{"compound": "CuInP2S6-type monolayer of CuBiP2Se6 in its polar form", "system": "the polar form is taken with its dipole pointing up, doped by two symmetric gates, carriers at 300 K, atoms held fixed, steps are vacuum above minus below, each extrapolated to the plane midway between the outermost atoms", "method": "r2SCAN+rVV10", "remark": "not checked against measurements", "potential step at a hole density of 10×10¹³ cm⁻² [mV]": 305.2, "potential step at a hole density of 3×10¹³ cm⁻² [mV]": 299.4, "potential step at a hole density of 1×10¹³ cm⁻² [mV]": 293.8, "potential step at zero carrier density [mV]": 289.7, "electrostatic potential step Δφ at a 2D electron density of 1×10¹³ cm⁻² [mV]": 279.5, "electrostatic potential step Δφ at a 2D electron density of 3×10¹³ cm⁻² [mV]": 270.4}